crystal	case	functional	remark	E_sol, Nd from hexagonal Nd2O3, monoclinic HfO2 given off [eV per Nd]	change in vacuum-level offset upon doping (face nearer the dopants minus far face) [eV]
a free-standing (001) film of 6 cation layers cut from monoclinic (P21/c) HfO2	2×1 cell, bare, doped with 2 Nd for Hf and 1 O vacancy per 53 Å² cell, dopants in the outermost cation layer	PBEsol on r2SCAN+rVV10 geometries	not checked against measurements; includes a lasting rearrangement of the host	-0.605	-1.50